Calculations on the (100) surface of LaCu2P2 (I4/mmm) (3.9 Å film) with DFT-HSE06 yield a density of states N(E) averaged over approximately E_F ± 0.2 eV of 0.194 states/eV per atom.

Calculations on the (100) AcOBr surface (P4/nmm) (film thickness 4.3 Å) with DFT-PBEsol yield an E_vac − E_CBM of 2.42 eV.

With MACE-MPA-0 (machine-learned potential), we obtain for Zr2TiIr2In3 (Amm2) a heat of formation of -0.56 eV per atom.

Calculations on an antimony substitutional on tin (Sb_Sn) in ordered Sn0.25Ge0.75 (I-42d) (sublattice concentration 1/8) with r2SCAN+SOC yield a density of states N(E) averaged over approximately E_F ± 0.4 eV of 0.145 states/eV per atom.

With SevenNet-0 (machine-learned potential), we obtain for Ca2Pd3Sn2 (R3m) a c44 of 21.95 GPa and a Poisson's ratio (Voigt–Reuss–Hill average) of 0.354.

With PET-OMAD-S (machine-learned potential), we obtain for C substituting for B in CaPt3B (P-6m2) (1 in 6) a ΔE_sub of 2.67 eV.

With DFT-PBEsol, we obtain for a neutral U-on-Zn antisite in UNi4Zn (F-43m) (24-atom cell) an average outward breathing displacement of the defect's nearest neighbours of 0.005 angstrom and a maximum host-atom displacement of 0.121 angstrom.

With TASK, we obtain for a neutral nitrogen vacancy (V_N) (next to 1 Al and 3 Sc) in ordered Sc0.25Ga0.375Al0.375N (Pm) (32-atom host supercell) (remark: doubtful) a theoretical widest gap in the density of states around E_F of 0.934 eV.

With DFT-PBEsol, we obtain for the (11-20) In5NP4 surface (R3m) (film thickness 8.1 Å) an E_vac − E_CBM of 4.41 eV.

Calculations on a niobium substitutional on tantalum (Nb_Ta) in Ta3Cu (Pm-3n) (sublattice concentration 1/24) with DFT-HSE06 yield a ΔE_sub of -0.13 eV.

With vdW-DF2, we obtain for Fe5CoPt4 (Pmmm) (remark: doubtful: it includes the strain energy of another functional's geometry) a heat of formation of -0.01 eV per atom.

Calculations on a nanosheet of AlSiTe (R-3m) (layer count 2) with HISS+SOC yield a theoretical E_g^dir of 2.484 eV and a hole effective mass (harmonic mean over directions) of 2.388 m0.

With BEEF-vdW, we obtain for Ni substituting for Cu in UCuAs2 (P4/nmm) (1 in 8) a density of states N(E) averaged over approximately E_F ± 0.4 eV of 1.203 states/eV per atom, a spin polarization around the Fermi energy of 79.59 %, a total spin magnetic moment of the cell of 18.08 μB and a maximum spin magnetic moment on a single atom of 2.194 μB.

With DFT-HSE06, we obtain for MgTiCu4In2 (P4/mmm) a density of states N(E) averaged over approximately E_F ± 0.4 eV of 0.280 states/eV per atom.

Calculations on MgScCo4B4 (P4/mmm) with MS-B86bl yield a density of states N(E) averaged over approximately E_F ± 0.4 eV of 0.393 states/eV per atom.

Calculations on the (100) ZrInTe surface (I4/mmm) (film thickness 6.0 Å) with HSE12s yield a workfunction of 4.18 eV.